Simulation summary

revPBE run on Sn2GeSi (#6) (remark: doubtful: it includes the strain energy of another functional's geometry) finished: formation energy per atom = 0.10 eV atom⁻¹
revPBE run on Pb3SnTi2O9 (#65) finished: formation energy per atom = -1.87 eV atom⁻¹